formula	space group	system	theory	remark	result
AlCo3Mo2	P6_3/mmc	-	PET-OMat-S (machine-learned potential)	-	shear modulus (VRH average) 121.0 GPa; VRH-averaged elastic modulus E 306.5 GPa; energy difference ΔE with respect to the Cmmm phase -62.44 meV atom⁻¹; Poisson's ratio (Voigt–Reuss–Hill average) 0.266; polycrystalline longitudinal sound velocity 6.567 km/s; polycrystalline shear wave velocity 3.706 km/s
In4AuPd2	C2/m	-	DFT (r2SCAN)	-	mean atomic volume 21.6 Å3/atom
C20H16Br2	P-1	at 3 GPa	vdW-DF2	-	me* 1.42 m₀
CoIrSr2Si2	P-4m2	-	HSE12s	-	calculated bandgap 0.00 eV
zircon-type HfSiO4	-	-1% uniaxial strain along [001]	hybrid DFT (HSE06)	doubtful: two programs disagree under PBEsol	me* 2.98 m₀
CaTiF5	C2/c	-	vdW-DF2	-	largest local spin magnetic moment μ_spin 0.906 μB
Cu2HgSnTe4	I-42m	+1.2% uniaxial strain along [001]	SOGGA	-	mean atomic volume 29.2 Å3/atom
CuNaSe	Cmme	+1% biaxial strain in the (001) plane	hybrid DFT (HSE06)	-	calculated smallest direct gap 3.338 eV; median optical transition energy 6.084 eV
C4H9NO4Se	Pc	at 2 GPa	r2SCAN+D3(BJ)	doubtful	me* 2.06 m₀
Cu3Au-type Cu3Pd	-	-2% uniaxial strain along [111]	WC	-	mean density of states in a window of roughly ±0.2 eV centred on EF 0.362 states/eV per atom; mean Fermi velocity ⟨vF⟩ 6.973 10⁵ m/s; E_strain 3.414 meV atom⁻¹; applied uniaxial stress (σ > 0 for tension) -4.492 GPa
SnBrI	Pnma	on the lattice of SnClI	rVV10	-	mean nearest-neighbour distance 2.999 angstrom; Br-site bond length averaged over the 3 nearest neighbours 3.037 angstrom
AcLi3Sb2	P-3m1	-	hybrid DFT (HSE06)	-	E_f -1.01 eV per atom